First-principles data

BEEF-vdW run on Ca2Pt2In in C2/c finished: formation energy from the elements = -0.9 eV/atom
r2SCAN run on ordered Ge0.375Sn0.625 in I-42m finished: formation energy from the elements = 0.0 eV/atom
r2SCAN+SOC run on CaZnPtGe2 in I-4m2 finished: formation energy from the elements = -0.6 eV/atom
PBEsol+D3 run on ordered Cd0.25Zn0.5Hg0.25S0.75Se0.25 in P1 (remark: doubtful: it includes the strain energy of another functional's geometry) finished: formation energy from the elements = -0.6 eV/atom
optPBE-vdW run on ordered In2P0.5As0.5Bi in Amm2 finished: formation energy from the elements = 0.0 eV/atom
PBEsol run on stannite Cu2HgSnSe4 finished: formation energy from the elements = -0.3 eV/atom
PET-OMAD-S (machine-learned potential) run on Ca3Ag2Ga in P4/mmm finished: formation energy from the elements = -0.3 eV/atom
r2SCAN run on Rb3NbS2Te2 in Fmm2 finished: formation energy from the elements = -1.2 eV/atom